Computed values

Q: What does HISS give for a phosphorus-on-silicon substitution (P<sub>Si</sub>) in beta-Si<sub>3</sub>N<sub>4</sub> [#176] (spin-polarized, total moment 1 μB at charge state 0 and 0 μB at charge state -1, not the lowest-energy structure but a metastable one at charge state 0) (remark: one charge is never the lowest (negative U); it has rearranged away from the named sites; such values missed their lab check)?
A: The Franck–Condon relaxation energy in charge state 0 after a vertical transition from charge state -1 is 2.42 eV and the Franck–Condon relaxation energy in charge state -1 after a vertical transition from charge state 0 is 2.80 eV.

Q: What does PBE0-D3(BJ) give for gaseous [La(vinyl)3]2?
A: The shortest La-C distance, centre to ligand is 2.453 Å, the d<sub>max</sub>(La-C), center to ligand is 2.754 Å, the intrinsic atomic orbital partial charge on the central lanthanum is 1.02 e, the Bader charge of the central La atom is 1.90 e and the M···M distance (M = central atom) is 3.033 Å.

Q: What does r2SCAN give for Zn and Ti co-doped wurtzite GaN (4.17% and 4.17% of cation sites, respectively) (relaxed lattice parameters and positions (zero stress), one Ga<sub>44</sub>Zn<sub>2</sub>Ti<sub>2</sub>N<sub>48</sub> SQS, no configurational averaging) (remark: not checked against measurements)?
A: The ε<sub>11</sub>^S (static, ⊥ c) is 10.02 and the static dielectric constant parallel to c at constant strain, ε<sub>∥</sub>^S is 11.26.

Q: What does ωB97M-V/SMD//B3LYP-D4 with no outer waters give for aqueous [InCl3(H2O)3] (distorted octahedral, singlet)?
A: The Wiberg bond order of the In–Cl bond is 0.65 and the Wiberg index of the indium–water bond is 0.23.

Task: estimate the r2SCAN result for an O atom (bonded to 3 In and 1 Zn at 1.95 to 2.38 Å) in amorphous In-Ga-Zn oxide (In:Ga:Zn = 10:1:1) (defect-free, quenched sample 4) (remark: such values missed their lab check; a learned potential made the glass).
Answer: C_Q(¹⁷O) 2.47 MHz and electric-field-gradient (EFG) asymmetry η 0.55

Task: estimate the r2SCAN+rVV10 result for rutile TiO2 with 1 Mg for Ti and 1 interstitial Mg in 8 formula units (lowest arrangement found, stress-free, space group P1, the ideal rutile cell's axes a ≤ b) (remark: not checked against measurements).
Answer: lattice parameter a 4.887 Å, length of lattice vector b 4.980 Å, c 2.886 Å, formula unit volume V<sub>fu</sub> 34.88 Å^3 and maximum angular distortion of the unit cell from 90° 6.6 degrees

Q: What does LDA give for Al,Ce-codoped polar orthorhombic (Pca2_1) HfO<sub>2</sub> with Al on 12.5% and Ce on 6.25% of the cation sites and compensating vacancies on 3.12% of the O sites (mechanically free, single SQS configuration Hf<sub>26</sub>Al<sub>4</sub>Ce<sub>2</sub>O<sub>62</sub>, uniform polarization flip, spacer layers turn polar and polar layers turn into spacers) (remark: not checked against measurements)?
A: The ΔE<sub>sw</sub> (switching barrier) is 29.2 meV per formula unit, the end-point energy difference of the switching path (final minus initial) at fixed dopant arrangement is 11.7 meV per formula unit and the P<sub>s</sub> = ΔP/2 along the c axis is 41.3 μC cm⁻².

Task: estimate the r2SCAN+rVV10 result for non-polar orthorhombic (Pbcn) Hf0.5Zr0.5O2 with Sc on 6.25% of the cation sites, compensating vacancies on 1.56% of the O sites and uncompensated vacancies on 1.56% of the O sites (relaxed lattice parameters and positions (zero stress), one Hf<sub>15</sub>Zr<sub>15</sub>Sc<sub>2</sub>O<sub>62</sub> SQS, no configurational averaging) (remark: an electronic state is unsure).
Answer: effective coordination number (ECN) of Sc 5.4, average bond distance of Sc to its bonded neighbors 2.084 Å, effective coordination number (ECN) of Hf 5.6, average bond distance of Hf to its bonded neighbors 2.072 Å, effective coordination number (ECN) of Zr 5.7 and average bond distance of Zr to its bonded neighbors 2.093 Å